Calculated properties

DFT (r2SCAN) predicts that CoSnF6 (space group R-3) has a formation energy of -2.56 eV/atom.
WC predicts that TiMoN (110) (space group I41md) (d_slab = 4.4 Å) has a surface energy per unit area of 3.10 J/m^2.
DFT (r2SCAN) predicts that Ca2MgWN4 (space group Pmn21) has an atomic volume of 15.4 A^3/atom.
HISS gives Cu7Zn (space group Fm-3m) a DOS within ~0.4 eV of EF of 0.206 states/eV per atom.
DFT-PBEsol gives the neutral bismuth vacancy (VBi) in Ca5Si2Bi (space group Fmmm) (32-atom simulation cell) a DOS within ~0.4 eV of EF of 0.417 states/eV per atom.
DFT (LDA) predicts that PtAuAg2 (010) (space group C2/m) (d_slab = 5.6 Å) (remark: doubtful: it includes the strain energy of another functional's geometry) has a surface energy per unit area of 1.84 J/m^2.
DFT (r2SCAN) gives a substitutional platinum impurity at the molybdenum site (PtMo) in A15 Mo3Sn (substituted fraction x = 1/24) a ΔE_sub of 0.68 eV.
DFT-PBEsol predicts that Y4AlCl5 (space group C2/m) has a lowest optical phonon frequency at Γ (imaginary shown as negative) of 50.69 cm^-1.
DFT-PBEsol gives the neutral vanadium vacancy (Vac_{V}) in ZrVF6 (space group I4/mmm) (32-atom simulation cell) (remark: doubtful: the moment doesn't fit the electron count, so bands are partly filled on this k-mesh) a total magnetization of the cell of 2.594 μ_B and a maximum local spin moment of 2.153 μ_B.
r2SCAN+SOC gives a neutral gold-on-zirconium antisite (AuZr) in Zr3Rh2AuAl3 (space group P-62m) (27-atom simulation cell) a DOS within ~0.4 eV of EF of 0.445 states/eV per atom.
hybrid DFT (HSE06) gives ordered Ga0.8Al0.2As0.8Sb0.2 (11-20) (space group R3m) (d_slab = 6.1 Å) an ionisation energy of 5.39 eV.
PET-MAD-S 1.6 (machine-learned potential) gives Cs2Ga3 (space group I4/mmm) a C44 of 17.40 GPa, a Poisson's ratio (Voigt–Reuss–Hill average) of 0.186, a polycrystalline longitudinal sound velocity of 3.099 km/s, a transverse sound velocity vt of the polycrystalline aggregate of 1.924 km/s and a Debye temperature derived from elastic moduli of 199.8 K.
DFT (r2SCAN) predicts that neutral interstitial hydrogen (H_{i}) in Zr2N (space group P-3m1) (27-atom simulation cell) has a DOS within ~0.4 eV of EF of 0.662 states/eV per atom.
DFT (r2SCAN) predicts that SrAlInGe2O8 (space group P3) (remark: doubtful: the cell and its end members may not have kept one structure) has a formation energy referenced to the P-3 phases of SrAl2Ge2O8 and SrIn2Ge2O8 of 26.65 meV/atom.
BLYP predicts that LaPt4Ag (space group F-43m) has a DOS within ~0.4 eV of EF of 0.631 states/eV per atom.
hybrid DFT (HSE06) gives Sc substituting for Zr in Zr3O (space group P6322) (1 in 18) a DOS within ~0.4 eV of EF of 0.469 states/eV per atom.
DFT-PBEsol predicts that the (0001) surface of Ca3Mg4 (space group P63/m) (13.6 Å film) has a DOS within ~0.2 eV of EF of 0.886 states/eV per atom.
DFT (r2SCAN) gives the neutral silicon vacancy (VSi) in K2Mg2Si2O7 (space group P-31m) (39-atom simulation cell) an average outward displacement of the defect's nearest neighbors of 0.310 Å and a largest displacement magnitude among host-lattice atoms of 0.404 Å.
DFT (r2SCAN) gives a substitutional titanium impurity at the indium site (TiIn) (site 1 of 2) in YScInN3 (space group C2) (substituted fraction x = 1/6) a lattice parameter a of 5.709 Å, a unit cell dimension b of 9.960 Å, a cell length c of 5.685 Å, a mean dopant–neighbour distance over the 6 closest atoms of 2.235 Å and a relative variation of the volume per atom of -1.425 %.
DFT (r2SCAN) predicts that HfZrO (11-20) (space group P3m1) (d_slab = 6.5 Å) has a DOS within ~0.2 eV of EF of 0.694 states/eV per atom.
DFT-PBEsol predicts that the (100) surface of Ti4N3 (space group I4/mmm) (6.3 Å film) has a DOS within ~0.2 eV of EF of 0.604 states/eV per atom.
DFT (LDA) predicts that ordered Zr0.75Ti0.25MoGe (space group Pm) has a calculated bandgap energy of 0.00 eV.
hybrid DFT (HSE06) predicts that Li2RaGeSe4 (100) (space group I-42m) (d_slab = 10.5 Å) has a mean NN distance of 2.537 Å, a film thickness measured between the outermost atomic centers of 9.880 Å and a shortest interatomic distance of 2.336 Å.
r2SCAN+SOC predicts that the (0001) surface of Ti4Nb3Pt2 (space group P-3m1) (8.4 Å film) has a DOS within ~0.2 eV of EF of 1.608 states/eV per atom.
MACE-MPA-0 (machine-learned potential) gives ordered Sn0.5Si0.5O2 (space group P63mc) a formation energy of -2.13 eV/atom.
hybrid DFT (HSE06) gives ordered BaRuAs0.75P0.25 (space group I4mm) a formation energy of -0.87 eV/atom.
DFT-PBEsol predicts that the neutral copper vacancy (VCu) in Pt2CuZn (space group R-3m) (pure-element reservoirs, 36-atom supercell) (remark: doubtful: it relaxed to a cell whose proportions differ from the given one's by over 8%) has an energy of formation of 1.09 eV.
r2SCAN+SOC predicts that Al substituting for Ga (site 4 of 6) in Ga6Te3SeS2 (space group Cm) (1 in 18) (remark: doubtful: it includes the strain energy of another functional's geometry) has a ΔE_sub of -0.12 eV.
MS1 predicts that a substitutional gold impurity at the nickel site (AuNi) (site 1 of 3) in Ni7Sn (space group P-6m2) (substituted fraction x = 1/21) (remark: doubtful: it includes the strain energy of another functional's geometry) has a ΔE_sub of -0.16 eV.
hybrid DFT (HSE06) gives PdAu2 (11-20) (space group R-3m) (d_slab = 8.5 Å) a DOS within ~0.2 eV of EF of 0.294 states/eV per atom.
hybrid DFT (HSE06) gives the (110) surface of Al2CO (space group I-42d) (7.8 Å film) an ionisation energy of 5.39 eV.
DFT (LDA) gives a thin (010)-oriented layer of Ti2Al (around 9 angstroms thick, outermost aluminum swapped out for indium) a DOS within ~0.2 eV of EF of 1.285 states/eV per atom and a maximum local spin moment of 0.000 μ_B.